DFT results

With r²SCAN, we obtain for BeTe (001) covered by Sr an interfacial energy of -2.33 J m-2.

With r2SCAN+rVV10 with HSE06 band edges, we obtain for hexagonal Sc₂O₂S (0001)/orthorhombic BaPdS₂ (110) a valence band offset (Sc₂O₂S relative to BaPdS₂) of -1.04 eV and a conduction band offset (Sc₂O₂S relative to BaPdS₂) of 1.00 eV.

With r2SCAN with hybrid band edges, we obtain for the Sr₀.₈Ga₀.₂O₁.₁/4H-SiC interface (remark: a learned potential made the glass; this method failed a lab check: barrier for electrons) a conduction band offset (Sr₀.₈Ga₀.₂O₁.₁ relative to 4H-SiC) of -0.239 eV.

Calculations on the CaₓMg₁₋ₓO (x = 0.9)/Ga₂AsSb interface with r2SCAN with hybrid band edges (remark: a learned potential made the glass; this method failed its lab check) yield a conduction band offset (Ca₀.₉Mg₀.₁O₁ relative to Ga₂AsSb) of 1.734 eV and a valence band offset (Ga₂AsSb relative to Ca₀.₉Mg₀.₁O₁) of 2.673 eV.

Calculations on P-3m1 PtSe2(0001) on F-43m YPtSb(110) with r2SCAN+rVV10 with HSE06 band edges (remark: this method failed a lab check: a barrier's change between two metals on one substrate) yield an electron Schottky barrier of 0.79 eV and a hole Schottky barrier of -0.15 eV.

Calculations on AlGaN₂ (0001) covered by AuCu with r²SCAN yield an interfacial energy of 1.51 J m-2.

Calculations on the La₀.₇Si₀.₃O₁.₆₅/4H-SiC interface with dielectric-dependent PBE0 (remark: a learned potential made the glass) yield a computed band-gap energy of the gate insulator of 6.035 eV.

With dielectric-dependent PBE0, we obtain for the Ti₀.₉Mg₀.₁O₁.₉/GaN interface (remark: a learned potential made the glass) a computed band-gap energy of the gate insulator of 4.650 eV.

Calculations on Fm-3m Pd(111) on R-3c InF3(0001) with r2SCAN+rVV10 (remark: this method failed a lab check: work of separation) yield a work per unit area to separate the interface into two free surfaces of 0.70 J m-2.

Calculations on trigonal TiTe₂ (0001) on a cubic ScAs (100) substrate with r2SCAN+rVV10 yield a work per unit area to separate the interface into two free surfaces of 0.45 J m-2, a minimum interfacial distance of 3.16 Å and a contact potential difference of 0.69 eV.

With r2SCAN with HSE06 band edges, we obtain for a crystalline Ti₃MoN₄ electrode on HfO₂, with 7 O/nm² at the interface (remark: a learned potential made the glass; doubtful) a hole Schottky barrier of 2.459 eV.

Calculations on hexagonal Ho (10-11) on a cubic BAs (110) substrate with r2SCAN+rVV10 yield a minimum interfacial distance of 2.47 Å and an interfacial dipole shift of -1.71 eV.